Computed values

* cubic Li2AgSn [F-43m]: G0W0@r2SCAN τe at 2 eV (G₀W₀) 12.2 fs, electron IMFP at 2 eV (G0W0) 5.5 nm, electron IMFP at 5 eV (G0W0) 2.7 nm, G0W0 quasiparticle lifetime of holes 2 eV below the Fermi level 4.0 fs, G0W0 hole inelastic mean free path at 2 eV 2.5 nm
* orthorhombic YWB4 [Pbam]: r2SCAN meta-GGA E_f -0.64 eV/atom
* Ta2Si [I4/mcm]: r2SCAN meta-GGA G 125 GPa, Young modulus 317 GPa
* triclinic Ca4ReN4 [P-1]: r2SCAN meta-GGA E_f -0.93 eV/atom